DFT results

Calculations on CaRhGe3 (I4mm) with revTPSS yield an electronic density of states near the Fermi level (within about 0.4 eV) of 0.367 states/eV per atom. Calculations on In substituting for V in B2 VRu (Pm-3m) (1 in 16) with r2SCAN+SOC yield an electronic density of states near the Fermi level (within about 0.4 eV) of 1.341 states/eV per atom. Calculations on a (001)-oriented surface of TlCsF2 (C2/m) (d_slab = 10.8 Å) with LDA yield an electron affinity of 2.22 eV. Calculations on a (110)-oriented surface of Bi2Sr3O (Cmcm) (d_slab = 7.5 Å) with HSE (remark: doubtful: it includes the strain energy of another functional's geometry) yield a γ_surf of 0.62 J/m².